## monoclinic HfO2, In atom occupying a Hf lattice site (In_Hf), charge 0, spin 1/2, about C1 symmetry, nucleus: Hf with 7 O at 2.07 to 2.18 Å, 2.07 Å from the atom with the most spin
DFT-HSE06 results
remark: a lower, rearranged state exists; the isotropic part lacks core polarization
¹⁷⁷Hf Fermi contact hyperfine interaction: -22.1 MHz
axial part (A∥ − A_iso)/2 of the ¹⁷⁷Hf hyperfine tensor: 0.75 MHz